formula & symmetry & theory & result \\
\hline
CsMnTe$_2$ & I-4m2, tetragonal & r²SCAN & density 4.84 g/cm³; energy above competing phases 155 meV/atom; cohesive energy 2.88 eV/atom; states at Fermi level 0.40 per eV per atom \\
Pb$_4$TeBr$_6$ & Cm, monoclinic & r2SCAN+rVV10 & density 6.95 g/cm³; cohesive energy 3.09 eV/atom \\